DFT results

Compound & System & Method & Interatomic Cl-Hf distance in the activated complex (bond made by the reaction) [Å] & Interatomic Al-F distance in the activated complex (bond made by the reaction) [Å] & r(Al-Cl) at the TS, bond broken [Å] & r(F-Hf) at the TS, bond broken [Å] & Lower bound on the imaginary-mode wavenumber of the transition state [cm⁻¹] \\
\hline
HfF₄(100) surface with one added formula unit of HfF₄ & ligand transfer F* + AlCl(CH3)2 → Cl* + AlF(CH3)2, which hands Cl to the added Hf atom (originally bonded to 6 F), 1.52 nm² cell & r2SCAN+rVV10 & 2.41 & 1.78 & 2.93 & 2.09 & 90 \\